Calculated properties

MgO (magnesium monoxide), (001)-oriented surface, 17.0 Å slab by HSEsol => computed band gap 5.04 eV; vs experiment: bulk MgO (rock salt, Fm-3m): band gap = 7.7 eV